HfSe$_{2}$SnTe$_{2}$ (C2, monoclinic), -0.75% [100] uniaxial strain by DFT (r2SCAN) => average volume per atom 36.6 A^3/atom
AlBiGaP (Pmm2, orthorhombic) by DFT-PBE => average volume per atom 26.5 A^3/atom
LaLuO$_{6}$Y$_{2}$ (P3m1, trigonal), +3% [0001] uniaxial strain by SevenNet-0+D3(BJ) (machine-learned potential) => average volume per atom 14.1 A^3/atom
AgF$_{2}$Li (R$\bar{3}$m, rhombohedral) by DFT (LDA) => average volume per atom 10.3 A^3/atom